Calculated properties

Calculations on 2H-NiO₃Sr with HSE06 yield a computed E_gap of 3.14 eV.

Calculations on a two-dimensional structure of monoclinic HfSe₈TiV₂ (space group C2/m, monoclinic) (2-layer-thick film) with HSE06+D3(BJ) yield a computed E_gap of 0.00 eV.

With r2SCAN, we obtain for a neutral germanium antisite on the vanadium site (site 3 of 4) in orthorhombic GeV₆W (space group Amm2, orthorhombic) (32-atom simulation cell) a near-Fermi-level density of states (DOS, window half-width ≈ 0.4 eV) of 0.924 states/eV per atom.

Calculations on a tetragonal CrPd₈(100) slab (space group I4/mmm, tetragonal) (d_slab = 4.1 Å) with PBEsol (remark: not the ground state) yield a near-Fermi-level density of states (DOS, window half-width ≈ 0.2 eV) of 2.032 states/eV per atom, an electron spin polarization in an energy window around E_F of 25.93 % and a largest local magnetic moment (spin contribution) of 2.832 Bohr magnetons.

Calculations on orthorhombic Cd₂SeTe₇Zn₆ (space group Pmm2, orthorhombic) with HSE06 yield a photon energy at which the absorption coefficient reaches 10 μm⁻¹ of 3.013 eV, a spectral reflectance at 589 nm of 24.57 %, a real refractive index (589 nm) of 2.960 and a real refractive index (193 nm) of 1.735.

Calculations on a tetragonal LaMg₂Pt₂(100) slab (space group I4/mmm, tetragonal) (d_slab = 4.1 Å) with PBEsol yield a surface energy of 1.14 J/m².

Calculations on the (100) surface of Ba4Sr2Ca3 (space group C2/m) (9.4 Å film) with HSE06 yield a vacuum work function of 2.29 eV.

With SCAN, we obtain for a germanium substitutional on aluminum (next to 8 Al and 4 V) in tetragonal Al₆TaV (space group P4/mmm, tetragonal) (doped with 16.7% germanium) a near-Fermi-level density of states (DOS, window half-width ≈ 0.4 eV) of 0.442 states/eV per atom.